Calculated properties

DFT-PBEsol gives trigonal Au2CuIn3Sn6 intermetallic [P3m1, No. 156] (under biaxial strain of +1.6% in the (0001) plane, other dimensions fixed) a mean distance to the nearest neighbour of 2.841 Å, a shortest distance from In to its first shell of neighbours of 2.702 Å and a longest distance from In to its first shell of neighbours of 3.346 Å. DFT-PBEsol gives Nb4C3 [R-3m] (-1.5% uniaxial strain along [11-20]) (remark: doubtful: the cells may differ in a second way, such as a distortion that only some of them made, so their differences needn't come from the stated change) a volume of 12 Å³ per atom. AM05 predicts that a 2D form of BiSbTe3 has an electron affinity of 4.2 eV. PET-MAD-S 1.6 (machine-learned potential) predicts that δ1-MoN ((0001)-plane biaxial strain: +2.4%) (remark: without LO-TO splitting) has a highest zone-center phonon frequency of 399 cm⁻¹. DFT-r2SCAN gives monoclinic AgCu2Sn intermetallic [Pm, No. 6] (uniaxial [001] strain of +2.4%) a lattice constant a of 4.806 Å, a lattice constant b of 4.373 Å, a lattice constant c of 6.053 Å, a density of 9.235 g/cm³, a mean distance to the nearest neighbour of 2.670 Å and a shortest distance from Cu to its first shell of neighbours of 2.613 Å. DFT-PBEsol predicts that Ta3Ti2V2C7 [R-3m] (+1.5% biaxial strain in the (11-20) plane, other dimensions held) has a mean distance to the nearest neighbour of 2.162 Å, a shortest distance from C to its first shell of neighbours of 2.118 Å and a longest distance from C to its first shell of neighbours of 2.221 Å. DFT-HSE06 predicts that orthorhombic KY2CuS4 (potassium yttrium copper sulfide) [Cmcm, No. 63] ((001)-plane biaxial strain: +1%) has a computed smallest direct gap of 2.105 eV. DFT-PBE predicts that orthorhombic MnFe4Co3 intermetallic [Cmm2, No. 35] ((001)-plane biaxial strain: +1.5%) (remark: doubtful) has an energy relative to the unstrained cell of 5.307 meV/atom. DFT-PBEsol gives monoclinic Sn3Ge3N8 [Pm, No. 6] a lattice constant a of 8.268 Å, a lattice constant b of 3.241 Å, a lattice constant c of 8.449 Å, a density of 5.730 g/cm³, a mean distance to the nearest neighbour of 1.895 Å and a β of the conventional cell of 118.6 °. BLYP+U predicts that CaCoO2 [P4/mmm] (-0.8% uniaxial strain along [100]) has a net magnetic moment of 0.6 μB per atom. WC predicts that a 2D form of GeSe (remark: doubtful) has a mean electron effective mass of 0.12 electron masses. DFT-PBEsol gives Si2GeSn [P3m1] a lattice constant a of 4.044 Å, a lattice constant c of 6.745 Å, a density of 4.302 g/cm³, a mean distance to the nearest neighbour of 2.450 Å, a shortest distance from Si to its first shell of neighbours of 2.401 Å and a longest distance from Si to its first shell of neighbours of 2.598 Å. PET-OMAD-S (machine-learned potential) predicts that tetragonal YScAuGa intermetallic [P42/mmc, No. 131] has an energy relative to the F-43m order of 0.455 meV/atom. DFT-r2SCAN predicts that C3Si2 [R3m] (+1.5% biaxial strain in the (0001) plane) has a hole mass (harmonic mean over directions) of 0.593 m_e. optB88-vdW gives monoclinic Sr2HfSnO6 (strontium hafnium tin oxide) [C2/m, No. 12] (at 1.5 GPa) a volume of 14 Å³ per atom. DFT-PBE predicts that orthorhombic Zr3TaTi4Si8 (zirconium tantalum titanium silicide) [Pmm2, No. 25] has a formation energy of -0.5 eV per atom. DFT (LDA) predicts that hexagonal In2AlGaO6 (indium aluminum gallium oxide) [P-6m2, No. 187] has a computed band gap of 1.7 eV. DFT-r2SCAN gives tetragonal ScAlO3 (scandium aluminum oxide) [P4/mbm, No. 127] a hole mass (harmonic mean over directions) of 0.696 m_e and an energy relative to the R-3c structure of 137.0 meV/atom. DFT-PBEsol gives LiBiS3 [R-3c] (remark: doubtful: it relaxed to a cell whose proportions differ from the given one's by over 8%) a volume of 22 Å³ per atom. DFT-PBEsol gives hexagonal NiFe intermetallic [P-6m2, No. 187] a density of 8.870 g/cm³, a mean distance to the nearest neighbour of 2.469 Å, a lattice constant a of 2.469 Å, a lattice constant c of 4.060 Å and a mean distance from the Fe site to its 12 nearest neighbours of 2.475 Å. Measurements on NiFe (tetrataenite, P4/mmm) find a density of 8.28 g/cm³. PBE+D3(BJ) predicts that orthorhombic In2AlN3 (indium aluminum nitride) [Cmc21, No. 36] has a computed band gap of 0.5 eV. DFT-PBEsol gives trigonal Ga2CO [P3m1, No. 156] a density of states within about 0.2 eV of the Fermi level of 0.132 states/eV per atom. PET-OMat-S (machine-learned potential) predicts that cubic TiSrO3 has a lowest optical phonon at the zone centre (negative if imaginary) of -129.2 cm⁻¹. DFT-PBE predicts that trigonal SbGaN2 [P3m1, No. 156] (remark: without LO-TO splitting) has a highest zone-center phonon frequency of 634 cm⁻¹. HSE06@PBE predicts that trigonal Mg6S3SeTe2 [P3m1, No. 156] has a computed band gap of 2.1 eV. PET-MAD-S 1.6 (machine-learned potential) predicts that monoclinic SnSi2O6 [C2, No. 5] has a lowest optical phonon at the zone centre (negative if imaginary) of 112.2 cm⁻¹. r2SCAN+rVV10 gives trigonal HfTe2 (hafnium telluride) [P-3m1, No. 164] ((0001)-plane biaxial strain: +2%) (remark: without LO-TO splitting) a highest zone-center phonon frequency of 174 cm⁻¹. GFN1-xTB (tight binding) predicts that monoclinic SnSi11 (tin silicide) [Cm, No. 8] (at 2 GPa) has a volume of 24 Å³ per atom. DFT-PBE predicts that cubic LiF (lithium fluoride) [Fm-3m, No. 225] has a static dielectric constant of 10. As measured, LiF (Fm-3m) has a static permittivity of 9.3 (NaCl structure, single crystal, 298 K). revPBE predicts that a 2D form of InScSe2Te (remark: doubtful) has an electron affinity of 4.6 eV. DFT-PBE predicts that breithauptite (NiSb) ((0001)-plane biaxial strain: +1.5%) has a computed band gap of 0.0 eV. LDA+SOC gives tetragonal SnCdO2 (tin cadmium oxide) [P4mm, No. 99] a volume of 16 Å³ per atom.